{"compound": "isolated Ge atom adsorbed on the basal plane of single-layer 1T-PtSe2", "method": "r2SCAN+rVV10", "remark": "the program warned about an electronic state", "shortest adatom–Se bond length at the saddle point of the hop with the lowest activation energy [Å]": 2.55, "transition-state height above the clean surface's topmost atom, for the lowest-barrier hop [Å]": 1.81, "Bader charge at the saddle point for the most favorable hop [e]": 0.50, "abs(ms) of the adatom from Hirshfeld partitioning, saddle point of the lowest-barrier hop [μB]": 0.23}
{"compound": "single P adatom on 1L-WSe2", "method": "r2SCAN+rVV10", "shortest adatom–Se bond length at the saddle point of the hop with the lowest activation energy [Å]": 3.51, "transition-state height above the clean surface's topmost atom, for the lowest-barrier hop [Å]": 3.09, "Bader charge at the saddle point for the most favorable hop [e]": -0.01, "abs(ms) of the adatom from Hirshfeld partitioning, saddle point of the lowest-barrier hop [μB]": 2.80}